Calculated properties

compound & system & theory & binding energy (positive if they attract) (Fermi level at the host's own trapped hole's level) [eV] & binding energy (positive if they attract) (Fermi level at mid-gap) [eV] & binding energy (positive if they attract) (Fermi level at the conduction band's bottom) [eV] & binding energy (positive if they attract) (between neutral defects) [eV] \\
\hline
monoclinic HfO$_2$ & Lu$_\text{Hf}$-Ta$_\text{Hf}$ & HSE06 & -0.03 & 0.30 & -0.14 & 4.37 \\